LC-ωPBE-D3(BJ)/SMD//B3LYP-D4 gives Ge-Ge bond cleavage in GeH2(GeH3)-GeH3 (a cluster model of germanium) by HF2⁻ in aqueous solution (direct reaction in 1 M etchant without forming an adduct, 4 extra explicit solvent waters) (remark: this method missed its lab check) a Gibbs energy of the reactant complex relative to the separated reactants (25 °C) of 21.3 kJ/mol and a Gibbs energy of the intermediate relative to the separated reactants (with the bond broken and a new group on the center, 25 °C) of 160.6 kJ/mol.
LC-ωPBE-D3(BJ)/SMD//B3LYP-D4 gives the aqueous cleavage of the Ge-O bond of Ge(OH)3-OH by water (3 further explicit waters, in pure water, associative path) (remark: this method missed its lab check) a Gibbs energy of the reactant complex relative to the separated reactants (25 °C) of 16.8 kJ/mol, a Gibbs energy of the first transition state relative to the separated reactants (Ge-O forms, 25 °C) of 38.8 kJ/mol, a Gibbs energy of the first intermediate relative to the separated reactants (adduct, 25 °C) of 37.0 kJ/mol, a Gibbs energy of the second intermediate relative to the separated reactants (adduct, 25 °C) of 63.9 kJ/mol, a Gibbs energy of the third intermediate relative to the separated reactants (adduct, 25 °C) of 37.5 kJ/mol and a Gibbs energy of the product complex relative to the separated reactants (25 °C) of 15.4 kJ/mol.
ωB97M-V/SMD//B3LYP-D4 gives the aqueous cleavage of the Zn-O bond of Zn(OH)(H2O)2-OZn(OH)(H2O)2 (a cluster model of an oxide of In, Ga, Zn or Sn, such as IGZO or ITO) by HF with H3O⁺ (via initial addition of the incoming ligand to the metal, 1 M etchant as a preformed complex, 3 added explicit waters) (remark: this method missed its lab check; includes the metal's uptake of water; the metal may hold too few waters; forms with a further bridge, which can be much lower, were left out) a Gibbs energy of the reactant complex relative to the separated reactants (25 °C) of -110.4 kJ/mol, a Gibbs energy of the intermediate relative to the separated reactants (with the bond whole and a new group other than water on the metal, 25 °C) of -114.6 kJ/mol, a Gibbs energy of the second transition state relative to the separated reactants (Zn-O breaks, 25 °C) of -80.8 kJ/mol and a Gibbs energy of the product complex relative to the separated reactants (25 °C) of -101.3 kJ/mol.
ωB97M-V/C-PCM//B3LYP-D4 predicts that the Si–Si bond of the Si cluster SiH2F–SiH3 oxidized by aqueous H2O2 in the presence of F⁻ (3 additional explicit water molecules, 1 M preassociated etchant, stepwise oxidation) (remark: this method missed its lab check) has a Gibbs energy of the reactant complex relative to the separated reactants (25 °C) of 16.4 kJ/mol, a Gibbs energy of the intermediate relative to the separated reactants (adduct, 25 °C) of 8.9 kJ/mol, a Gibbs energy of the second transition state relative to the separated reactants (Si-O forms, Si-Si breaks, O-O breaks and 2 H transfers, 25 °C) of 43.5 kJ/mol and a Gibbs energy of the product complex relative to the separated reactants (25 °C) of -549.9 kJ/mol.
ωB97M-V/C-PCM//B3LYP-D4 predicts that the aqueous etch step in which H3PO4 plus H3O⁺ breaks the Si-O bond of SiF3-OH (reactants plus 3 explicit H2O, preformed etchant complex conc. 1 M, associative mechanism) (remark: this method missed its lab check) has a Gibbs energy of the reactant complex relative to the separated reactants (25 °C) of 47.7 kJ/mol, a Gibbs energy of the first transition state relative to the separated reactants (Si-O forms, 25 °C) of 50.6 kJ/mol, a Gibbs energy of the first intermediate relative to the separated reactants (adduct, 25 °C) of 27.2 kJ/mol, a Gibbs energy of the second transition state relative to the separated reactants (H transfer, 25 °C) of 63.4 kJ/mol, a Gibbs energy of the second intermediate relative to the separated reactants (adduct, 25 °C) of 34.4 kJ/mol and a Gibbs energy of the third transition state relative to the separated reactants (Si-O breaks and H transfer, 25 °C) of 75.3 kJ/mol.
PBE0-D3(BJ)/SMD//B3LYP-D4 predicts that the reaction in which HF2⁻ cleaves the Hf–N bond of Hf(OH)3-NH2, a model fragment of an oxidised hafnium nitride surface, in an aqueous medium (with 3 extra explicit water molecules and 1 M etchant, route where the new group first attaches to the metal) (remark: this method missed its lab check; includes the metal's uptake of water; the metal may hold too few waters) has a Gibbs energy of the reactant complex relative to the separated reactants (25 °C) of -98.0 kJ/mol, a Gibbs energy of the first transition state relative to the separated reactants (Hf-F forms, 25 °C) of -61.0 kJ/mol, a Gibbs energy of the first intermediate relative to the separated reactants (with the bond whole and a new group other than water on the metal, 25 °C) of -135.0 kJ/mol, a Gibbs energy of the second transition state relative to the separated reactants (Hf-F forms, 25 °C) of -100.4 kJ/mol, a Gibbs energy of the second intermediate relative to the separated reactants (with the bond whole and a new group other than water on the metal, 25 °C) of -164.8 kJ/mol and a Gibbs energy of the third transition state relative to the separated reactants (Hf-N breaks, 25 °C) of -114.0 kJ/mol.
PBE0-D3(BJ)/SMD//B3LYP-D4 gives the aqueous cleavage of the In-P bond of In(OH)2(H2O)-PH2 (a cluster model of InP) by water (6 further explicit waters, in pure water, hydrolysis) (remark: this method missed its lab check; includes the metal's uptake of water; the metal may hold too few waters) a Gibbs energy of the reactant complex relative to the separated reactants (25 °C) of -24.1 kJ/mol, a Gibbs energy of the first transition state relative to the separated reactants (H transfer, 25 °C) of 55.2 kJ/mol, a Gibbs energy of the intermediate relative to the separated reactants (with the bond whole and no new group other than water on the metal, 25 °C) of 13.3 kJ/mol and a Gibbs energy of the product complex relative to the separated reactants (25 °C) of 16.5 kJ/mol.
PBE0-D3(BJ)/SMD//B3LYP-D4 gives F⁻-mediated splitting of Ge(OH)3-OGe(OH)3 (GeO2 model cluster) at its Ge–O bond under aqueous conditions (1 additional explicit water molecule(s), etchant 1 mol/L, associative pathway) (remark: this method missed its lab check; with so few waters the separated reactants lie too high, so the etchant seems too reactive) a Gibbs energy of the reactant complex relative to the separated reactants (25 °C) of -38.1 kJ/mol, a Gibbs energy of the first transition state relative to the separated reactants (Ge-F forms, 25 °C) of -21.3 kJ/mol, a Gibbs energy of the intermediate relative to the separated reactants (adduct, 25 °C) of -41.1 kJ/mol, a Gibbs energy of the second transition state relative to the separated reactants (Ge-O breaks, 25 °C) of 13.1 kJ/mol and a Gibbs energy of the product complex relative to the separated reactants (25 °C) of -34.3 kJ/mol.
DLPNO-CCSD(T)/CBS//B3LYP-D4 plus ωB97M-V/SMD solvation gives the SiH3-SiH3/OH⁻ etch reaction (silicon cluster model, Si-Si bond breaking, aqueous) (1 additional explicit water molecule(s), etchant 1 mol/L, associative pathway) (remark: this method missed its lab check; with so few waters the separated reactants lie too high, so the etchant seems too reactive) a Gibbs energy of the reactant complex relative to the separated reactants (25 °C) of 27.2 kJ/mol, a Gibbs energy of the first transition state relative to the separated reactants (Si-O forms, 25 °C) of 39.9 kJ/mol, a Gibbs energy of the first intermediate relative to the separated reactants (adduct, 25 °C) of 14.6 kJ/mol, a Gibbs energy of the second transition state relative to the separated reactants (Si-Si breaks, 25 °C) of 25.0 kJ/mol, a Gibbs energy of the second intermediate relative to the separated reactants (with the bond broken and a new group on the center, 25 °C) of -4.5 kJ/mol and a Gibbs energy of the third transition state relative to the separated reactants (H transfer, 25 °C) of 1.2 kJ/mol.
PBE0-D3(BJ)/SMD//B3LYP-D4 predicts that the oxidative attack of aqueous H2O2, together with NH3, on the Ge–Si bond of the SiGe model cluster GeH2(OH)-SiH3 (3 additional explicit water molecules, 1 M preassociated etchant, stepwise oxidation) (remark: this method missed its lab check) has a Gibbs energy of the reactant complex relative to the separated reactants (25 °C) of 19.6 kJ/mol, a Gibbs energy of the first transition state relative to the separated reactants (Si-O forms, 25 °C) of 52.0 kJ/mol, a Gibbs energy of the intermediate relative to the separated reactants (with the bond whole, 25 °C) of 40.4 kJ/mol, a Gibbs energy of the second transition state relative to the separated reactants (Ge-O forms, Ge-Si breaks, O-O breaks and 2 H transfers, 25 °C) of 62.5 kJ/mol and a Gibbs energy of the product complex relative to the separated reactants (25 °C) of -411.9 kJ/mol.
PBE0-D3(BJ)/SMD//B3LYP-D4 predicts that the reaction in which HF, acting with the H3O⁺ cation, splits the In–O bond of In(OH)2(H2O)–OSi(OH)3 (a cluster model of indium silicate) in water (via initial addition of the incoming ligand to the metal, 1 M etchant as a preformed complex, 3 added explicit waters) (remark: this method missed its lab check; includes the metal's uptake of water; the metal may hold too few waters; forms with a further bridge, which can be much lower, were left out) has a Gibbs energy of the reactant complex relative to the separated reactants (25 °C) of -86.1 kJ/mol, a Gibbs energy of the first transition state relative to the separated reactants (In-F forms, 25 °C) of -56.9 kJ/mol, a Gibbs energy of the first intermediate relative to the separated reactants (with the bond whole and a new group other than water on the metal, 25 °C) of -93.7 kJ/mol, a Gibbs energy of the second transition state relative to the separated reactants (2 H transfers, 25 °C) of -74.3 kJ/mol, a Gibbs energy of the second intermediate relative to the separated reactants (with the bond whole and a new group other than water on the metal, 25 °C) of -74.9 kJ/mol and a Gibbs energy of the third transition state relative to the separated reactants (In-O breaks, 25 °C) of -46.5 kJ/mol.
PBE0-D3(BJ)/SMD//B3LYP-D4 gives acid-promoted Si-C bond cleavage of SiF3-CH2F by H3O⁺ in aqueous solution, a cluster model for as-deposited and plasma-treated low-k dielectrics (1 M etchant, 3 more waters treated explicitly, associative channel) (remark: this method missed its lab check; probably too high, as the hydronium must stay beside the bond) a Gibbs energy of the reactant complex relative to the separated reactants (25 °C) of 37.0 kJ/mol, a Gibbs energy of the first intermediate relative to the separated reactants (adduct, 25 °C) of 45.5 kJ/mol, a Gibbs energy of the second transition state relative to the separated reactants (2 H transfers, 25 °C) of 51.8 kJ/mol, a Gibbs energy of the second intermediate relative to the separated reactants (adduct, 25 °C) of 51.5 kJ/mol, a Gibbs energy of the third transition state relative to the separated reactants (Si-O forms, Si-C breaks and H transfer, 25 °C) of 164.2 kJ/mol and a Gibbs energy of the product complex relative to the separated reactants (25 °C) of -64.2 kJ/mol.
ωB97M-V/C-PCM//B3LYP-D4 predicts that the SiH3-SiH3/NH2O⁻ etch reaction (silicon cluster model, Si-Si bond breaking, aqueous) (1 M etchant, 3 more waters treated explicitly, associative channel) (remark: this method missed its lab check) has a Gibbs energy of the reactant complex relative to the separated reactants (25 °C) of 18.5 kJ/mol, a Gibbs energy of the first intermediate relative to the separated reactants (adduct, 25 °C) of 4.1 kJ/mol, a Gibbs energy of the second intermediate relative to the separated reactants (with the bond broken and a new group on the center, 25 °C) of 21.6 kJ/mol, a Gibbs energy of the third transition state relative to the separated reactants (H transfer, 25 °C) of 32.8 kJ/mol and a Gibbs energy of the product complex relative to the separated reactants (25 °C) of -83.7 kJ/mol.
ωB97M-V/C-PCM//B3LYP-D4 gives aqueous Si–N bond cleavage in Si(NHSiH3)(OH)2-NHSiH3 (Si3N4 cluster model) by H2O with the assistance of NH3 (1 M etchant, 3 more waters treated explicitly, associative channel) (remark: this method missed its lab check) a Gibbs energy of the reactant complex relative to the separated reactants (25 °C) of 26.7 kJ/mol, a Gibbs energy of the first transition state relative to the separated reactants (Si-O forms and H transfer, 25 °C) of 62.2 kJ/mol, a Gibbs energy of the first intermediate relative to the separated reactants (adduct, 25 °C) of 56.8 kJ/mol, a Gibbs energy of the second transition state relative to the separated reactants (H transfer, 25 °C) of 73.4 kJ/mol, a Gibbs energy of the second intermediate relative to the separated reactants (adduct, 25 °C) of 38.4 kJ/mol and a Gibbs energy of the product complex relative to the separated reactants (25 °C) of -2.4 kJ/mol.
r²SCAN-D4/SMD//B3LYP-D4 gives Zr-O bond breaking by H2O in the water-solvated Zr(OH)3-OZr(OH)3 cluster model of ZrO2 (hydrolysis in pure water, 3 additional explicit water molecules) (remark: this method missed its lab check; includes the metal's uptake of water; the metal may hold too few waters; forms with a further bridge, which can be much lower, were left out) a Gibbs energy of the reactant complex relative to the separated reactants (25 °C) of -81.2 kJ/mol, a Gibbs energy of the transition state relative to the separated reactants (Zr-O breaks, 25 °C) of -34.3 kJ/mol and a Gibbs energy of the product complex relative to the separated reactants (25 °C) of -43.1 kJ/mol.
ωB97M-V/C-PCM//B3LYP-D4 gives the cleavage of the Si–O bond in the Ga silicate model cluster Si(OH)3-OGa(OH)2(H2O) by aqueous HF in the presence of H3O⁺ (reactants plus 3 explicit H2O, preformed etchant complex conc. 1 M, associative mechanism) (remark: this method missed its lab check; includes the metal's uptake of water; the metal may hold too few waters; forms with a further bridge, which can be much lower, were left out) a Gibbs energy of the reactant complex relative to the separated reactants (25 °C) of -59.8 kJ/mol, a Gibbs energy of the first transition state relative to the separated reactants (Si-F forms, 25 °C) of -12.4 kJ/mol, a Gibbs energy of the first intermediate relative to the separated reactants (adduct, 25 °C) of -24.7 kJ/mol, a Gibbs energy of the second transition state relative to the separated reactants (2 H transfers, 25 °C) of -10.5 kJ/mol, a Gibbs energy of the second intermediate relative to the separated reactants (adduct, 25 °C) of -32.4 kJ/mol and a Gibbs energy of the third transition state relative to the separated reactants (H transfer, 25 °C) of 3.7 kJ/mol.
LC-ωPBE-D3(BJ)/SMD//B3LYP-D4 predicts that the aqueous cleavage of the Si-O bond of Si(C(CH3)3)(CH3)2-OSiH3 (a cluster model of a silylated oxide or low-k film) by water (model with 3 extra explicit waters, reacting directly in pure water without forming an adduct) (remark: this method missed its lab check) has a Gibbs energy of the reactant complex relative to the separated reactants (25 °C) of 18.5 kJ/mol, a Gibbs energy of the transition state relative to the separated reactants (Si-O forms, Si-O breaks and 4 H transfers, 25 °C) of 164.1 kJ/mol and a Gibbs energy of the product complex relative to the separated reactants (25 °C) of 28.3 kJ/mol.
r²SCAN-D4/SMD//B3LYP-D4 gives the rupture of the Ti–O linkage of Ti(OH)3–OSi(OH)3 (a molecular model of titanium silicate) on reaction with H3PO4 in water (with 3 extra explicit water molecules and 1 M etchant, route where the new group first attaches to the metal) (remark: this method missed its lab check; includes the metal's uptake of water; the metal may hold too few waters; forms with a further bridge, which can be much lower, were left out) a Gibbs energy of the reactant complex relative to the separated reactants (25 °C) of -23.3 kJ/mol, a Gibbs energy of the first intermediate relative to the separated reactants (with the bond whole and a new group other than water on the metal, 25 °C) of -43.2 kJ/mol, a Gibbs energy of the second transition state relative to the separated reactants (Ti-O forms, 25 °C) of -15.1 kJ/mol, a Gibbs energy of the second intermediate relative to the separated reactants (with the bond whole and a new group other than water on the metal, 25 °C) of -46.5 kJ/mol and a Gibbs energy of the third transition state relative to the separated reactants (H transfer, 25 °C) of -21.5 kJ/mol.
ωB97M-V/SMD//B3LYP-D4 gives oxidation of the Ge-Ge bond of cluster-model germanium, GeH2(OH)-GeH3, by H2O2 with added HF in water (3 additional explicit water molecules, 1 M preassociated etchant, stepwise oxidation) (remark: this method missed its lab check) a Gibbs energy of the reactant complex relative to the separated reactants (25 °C) of 16.7 kJ/mol, a Gibbs energy of the intermediate relative to the separated reactants (adduct, 25 °C) of 22.2 kJ/mol and a Gibbs energy of the product complex relative to the separated reactants (25 °C) of -362.8 kJ/mol.
LC-ωPBE-D3(BJ)/SMD//B3LYP-D4 gives the aqueous cleavage of the Al-N bond of AlCl2(H2O)-NHAl(OH)2(H2O) (a cluster model of AlN) by H3PO4 (3 further explicit waters, etchant at 1 mol/L, a path on which the metal first binds the new group) (remark: this method missed its lab check; includes the metal's uptake of water; the metal may hold too few waters; forms with a further bridge, which can be much lower, were left out) a Gibbs energy of the reactant complex relative to the separated reactants (25 °C) of -28.0 kJ/mol, a Gibbs energy of the first transition state relative to the separated reactants (Al-O forms, 25 °C) of -8.5 kJ/mol, a Gibbs energy of the intermediate relative to the separated reactants (with the bond whole and a new group other than water on the metal, 25 °C) of -49.0 kJ/mol, a Gibbs energy of the second transition state relative to the separated reactants (Al-N breaks, 25 °C) of 10.9 kJ/mol and a Gibbs energy of the product complex relative to the separated reactants (25 °C) of -110.4 kJ/mol.
ωB97M-V/SMD//B3LYP-D4 predicts that the Si–Si bond of the Si cluster SiH(SiH3)(OH)–SiH3 oxidized by aqueous H2O2 in the presence of F⁻ (3 additional explicit water molecules, 1 M preassociated etchant, stepwise oxidation) (remark: this method missed its lab check) has a Gibbs energy of the reactant complex relative to the separated reactants (25 °C) of 7.0 kJ/mol, a Gibbs energy of the first transition state relative to the separated reactants (Si-O forms and H transfer, 25 °C) of 57.4 kJ/mol, a Gibbs energy of the intermediate relative to the separated reactants (adduct, 25 °C) of 39.7 kJ/mol, a Gibbs energy of the second transition state relative to the separated reactants (Si-O forms, Si-Si breaks, O-O breaks and H transfer, 25 °C) of 71.6 kJ/mol and a Gibbs energy of the product complex relative to the separated reactants (25 °C) of -513.2 kJ/mol.
ωB97M-V/SMD//B3LYP-D4 gives Si–O bond cleavage in Si(OH)2F-OSiH3 (a cluster model of SiO2) by H3PO4 in aqueous solution (1 M etchant, 4 more waters treated explicitly, associative channel) (remark: this method missed its lab check) a Gibbs energy of the reactant complex relative to the separated reactants (25 °C) of 15.9 kJ/mol, a Gibbs energy of the first transition state relative to the separated reactants (Si-O forms, 25 °C) of 36.7 kJ/mol, a Gibbs energy of the intermediate relative to the separated reactants (adduct, 25 °C) of 24.5 kJ/mol, a Gibbs energy of the second transition state relative to the separated reactants (Si-O breaks and H transfer, 25 °C) of 63.7 kJ/mol and a Gibbs energy of the product complex relative to the separated reactants (25 °C) of 39.7 kJ/mol.
ωB97M-V/SMD//B3LYP-D4 gives the aqueous Si(SiH3)3–Br + H2O reaction (Si–Br cleavage, cluster model of Si following a halogen etch) (no extra explicit waters, [etchant] = 1 mol/L, direct path with no adduct formed) (remark: this method missed its lab check) a Gibbs energy of the reactant complex relative to the separated reactants (25 °C) of 14.9 kJ/mol and a Gibbs energy of the product complex relative to the separated reactants (25 °C) of 45.5 kJ/mol.
PBE0-D3(BJ)/SMD//B3LYP-D4 predicts that the Si(CH2Cl)(CH3)2-OSiH3 cluster (model of a silylated oxide or low-k film) undergoing Si-O bond scission by water with H3PO4 assistance in aqueous solution (direct reaction in 1 M etchant without forming an adduct, 3 extra explicit solvent waters) (remark: this method missed its lab check) has a Gibbs energy of the reactant complex relative to the separated reactants (25 °C) of 18.1 kJ/mol, a Gibbs energy of the transition state relative to the separated reactants (Si-O forms, Si-O breaks and 4 H transfers, 25 °C) of 104.9 kJ/mol and a Gibbs energy of the product complex relative to the separated reactants (25 °C) of 28.1 kJ/mol.